Computed values

Compound & Space group & Method & Result \\
\hline
C$_6$H$_{16}$I$_2$N$_2$Pd & No. 15 & r²SCAN+rVV10 & mean Bader basin volume V$_{Bader}$ of N 8.2 Å^3; mean Bader basin volume V$_{Bader}$ of H 6.4 Å^3; mean Bader basin volume V$_{Bader}$ of Pd 19.9 Å^3; mean Bader basin volume V$_{Bader}$ of C 8.4 Å^3; mean Bader basin volume V$_{Bader}$ of I 47.8 Å^3 \\
ZnCu$_3$Ba & No. 11 & r2SCAN & real part of the dielectric function at 633 nm -8.7; ε$_2$ at 633 nm 13 \\
Os$_3$UB$_2$ & No. 191 & r2SCAN & imaginary part of the dielectric constant due to interband transitions at 0.5 eV 31; imaginary part of the dielectric constant due to interband transitions at 0.75 eV 41; imaginary part of the dielectric constant due to interband transitions at 1 eV 44; imaginary part of the dielectric constant due to interband transitions at 1.25 eV 40; imaginary part of the dielectric constant due to interband transitions at 1.5 eV 35; imaginary part of the dielectric constant due to interband transitions at 2 eV 27 \\
NiCo$_2$ & No. 12 & r2SCAN & electronic density of states at the Fermi level N(E$_F$) 0.93 per eV per atom \\
PdHf$_2$ & No. 227 & r2SCAN & Hf 5d orbital occupancy per atom 2.9; DOS-weighted average of E − E$_F$ over occupied Hf 5d states -2.12 eV; Pd 4d orbital occupancy per atom 9.1; DOS-weighted average of E − E$_F$ over occupied Pd 4d states -4.20 eV \\
HfNa$_6$F$_{12}$ & No. 2 & r²SCAN shifted to the HSE06 gap & calculated energy difference ΔE (absorption onset minus band gap) 0.00 eV; E$_{onset}$ (direct absorption, α = 10/μm) 2.26 eV; linear absorption coefficient (direct transitions, 589 nm) 0.00 per μm; photovoltaic efficiency limit of a 0.5 μm film from direct optical transitions 17.8 % \\
C$_4$H$_7$KO$_6$ & No. 9 & r²SCAN+rVV10 & average electron effective mass 4.00 m₀ \\
Ba2AgWO6 & C2/m & r2SCAN & calculated derivative of the smallest direct gap with respect to ln V 0.80 eV; logarithmic derivative of the magnetic moment with respect to volume 0.30; hydrostatic bulk modulus 110 GPa \\